First-principles data

HSE06 on r2SCAN geometries gives an O atom (bonded to 3 Ga at 1.86 to 1.91 Å) in amorphous In-Ga-Zn oxide (In:Ga:Zn = 1:2:1) (defect-free, quenched sample 4) (remark: such values missed their lab check; a learned potential made the glass) an oxygen-17 quadrupolar coupling C_Q of 6.36 MHz.